Simulation summary

- monoclinic CuLa₄O₇ in C2/m: r2SCAN rms displacement at 298 K (La, a) 0.069 Å, rms displacement at 298 K (La, b) 0.071 Å, rms displacement at 298 K (La, c) 0.073 Å, rms displacement at 298 K (Cu, a) 0.068 Å, rms displacement at 298 K (Cu, b) 0.069 Å, rms displacement at 298 K (Cu, c) 0.075 Å
- triclinic STa₆ in P1̄: r2SCAN rms displacement at 298 K (Ta, a) 0.064 Å, rms displacement at 298 K (Ta, b) 0.062 Å, rms displacement at 298 K (Ta, c) 0.060 Å, rms displacement at 298 K (S, a) 0.082 Å, rms displacement at 298 K (S, b) 0.062 Å, rms displacement at 298 K (S, c) 0.062 Å
- KCaF3 in Pnma: r2SCAN rms displacement at 298 K (F, a) 0.148 Å, rms displacement at 298 K (F, b) 0.153 Å, rms displacement at 298 K (F, c) 0.145 Å
- PbFCl-type FNdS: r2SCAN rms displacement at 298 K (Nd, c) 0.075 Å, rms displacement at 298 K (Nd, perpendicular to c) 0.068 Å, rms displacement at 298 K (S, c) 0.080 Å, rms displacement at 298 K (S, perpendicular to c) 0.076 Å, rms displacement at 298 K (F, c) 0.086 Å, rms displacement at 298 K (F, perpendicular to c) 0.092 Å